Compound; Symmetry; Method; Remark; Mixing enthalpy with respect to Imm2 Mg3STe2 and Imm2 Mg3SeTe2 [meV/atom]
Mg6SeSTe4; Cm; B1WC; doubtful: it includes the strain energy of another functional's geometry; 0.397